First-principles data

Q: What does optB86b-vdW give for CsK$_8$Br (No. 129)?
A: The net moment is 0.00 μB/atom.

Task: estimate the r2SCAN+rVV10 result for Sr$_3$DyO$_4$ (No. 12).
Answer: volume 15.8 Å³/atom

Q: What does PBEsol, with HSE06's band energies give for Ag2InAlSe4 (I-4) (carriers: electrons)?
A: The acoustic phonons' share of the electrons' resistance, to the nearest 5% is 0.00 % and the electrons' density-of-states mass on HSE06's bands is 0.14 mₑ.

Q: What does the bands' velocities (r2SCAN, with PBEsol's spin-orbit correction) give for Ca2Th3BAs3 (P63/mcm) (spin-orbit: if heavy)?
A: The plasma energy in r2SCAN, with any correction for spin-orbit coupling is 1.88 eV.